PBEsol on r²SCAN+rVV10 geometries gives an unsupported 6-cation-layer (100) slab cleaved from ferroelectric o-Hf$_{0.5}$Zr$_{0.5}$O$_2$ (Pca21) (polar c axis, alternating Hf and Zr planes, 1 O adsorbed as peroxide on each surface per 26 Å² cell) (remark: not checked against measurements) a surface energy per unit area (mean of both faces, relative to the crystal and free O2 at 0 K) of 1.5 J m-2, an energy with respect to the bulk monoclinic (P21/c) phase and isolated O$_2$ at 0 K of 451.3 meV per cation, an E(parent bulk) − E(monoclinic P21/c bulk) of 55.2 meV per cation, a chemisorption energy per O from O$_2$ as a peroxo species on the bare film (negative when favoured) of -0.081 eV and a vacuum level difference between the polar faces (positive minus negative) of -0.17 eV.